DFT-HSE06 run on La3YS4 (C2/m) finished: theoretical bandgap energy = 0.00 eV
DFT-HSE06 run on CaPO3 (P21/c) finished: theoretical bandgap energy = 6.96 eV
DFT-HSE06 run on potassium pyrovanadate (K4V2O7) (C2/m) finished: theoretical bandgap energy = 5.07 eV
r²SCAN+U run on CaMg14NiO16 (Pmmm) finished: theoretical bandgap energy = 4.11 eV
DFT-r2SCAN run on ScTi3Ir4 (P4/mmm) finished: theoretical bandgap energy = 0.00 eV
DFT-HSE06 run on AgNpBr4 (P2/m) finished: theoretical bandgap energy = 2.97 eV
DFT-r2SCAN run on Ca6N3Br2F (P-3m1) finished: theoretical bandgap energy = 2.68 eV
DFT-HSE06 run on AgSnH2F8 (P-1) finished: theoretical bandgap energy = 3.18 eV
DFT-HSE06 run on Rb2InMoF6 (Fm-3m) finished: theoretical bandgap energy = 4.16 eV
DFT-HSE06 run on NaSrSn2 (Cmcm) finished: theoretical bandgap energy = 0.00 eV
DFT-HSE06 run on MgSnAsP (I212121) finished: theoretical bandgap energy = 1.72 eV
DFT-HSE06 run on SnMo(PO4)2 (C2/m) finished: theoretical bandgap energy = 1.92 eV